DFT results

ZnSnSb2 (I-42d), at 4 GPa
functional: MACE-MPA-0 (machine-learned potential)
wavenumber of the lowest-lying optical phonon at the Brillouin zone centre (negative if imaginary): 34.30 1/cm

cubic double perovskite Sr2CdWO6
functional: DFT (LDA)
remark: doubtful: it includes the strain energy of another functional's geometry
energy relative to the I4/m phase: 64.76 meV/atom

tetragonal WSi2 (I4/mmm), -1.5% biaxial strain in the (100) plane
functional: DFT-PBEsol
wavenumber of the lowest-lying optical phonon at the Brillouin zone centre (negative if imaginary): 271.6 1/cm

triclinic In2Ga5As7 (P1, triclinic), +2.4% biaxial strain in the (100) plane, other dimensions held
functional: DFT (r2SCAN)
average nearest-neighbor distance ⟨d_NN⟩: 2.507 angstrom
minimum first-shell coordination distance d_min of As: 2.461 angstrom
d_max from As to its first coordination shell: 2.670 angstrom

GaScO3 (R3c)
functional: DFT-PBEsol
static dielectric constant: 18.0

monoclinic Hf5ZrCN5 (Cm, monoclinic)
functional: DFT (r2SCAN)
D(E) averaged from about 0.4 eV below to about 0.4 eV above E_F: 0.274 states/eV per atom

hexagonal SmMn6Si6 (P6/mmm, hexagonal)
functional: DFT-PBE
ΔH_f: -0.42 eV per atom

In2AlN3 (P-3m1), at 8 GPa
functional: PW91
remark: doubtful
direction-averaged hole mass m_h (harmonic mean): 0.685 m0

tetragonal Li5AgO2S (P4/mmm, tetragonal), -1.5% uniaxial strain along [100]
functional: optB88-vdW
remark: doubtful
direction-averaged hole mass m_h (harmonic mean): 1.194 m0

trigonal WCrS2Se2 (P3m1, trigonal), -1% biaxial strain in the (0001) plane
functional: PET-MAD-S 1.6+D3(BJ) (machine-learned potential)
wavenumber of the lowest-lying optical phonon at the Brillouin zone centre (negative if imaginary): 22.15 1/cm

orthorhombic MoPtNi (Imm2, orthorhombic)
functional: MACE-MPA-0 (machine-learned potential)
wavenumber of the lowest-lying optical phonon at the Brillouin zone centre (negative if imaginary): 124.8 1/cm

rhombohedral PbFe2ZrO6 (R3, rhombohedral)
functional: DFT-PBEsol
ρ_calc: 7.175 g/cc
average nearest-neighbor distance ⟨d_NN⟩: 2.010 angstrom
unit cell dimension a: 5.386 angstrom
unit-cell edge length c: 13.99 angstrom
average of the 6 shortest interatomic distances from the Zr site: 2.118 angstrom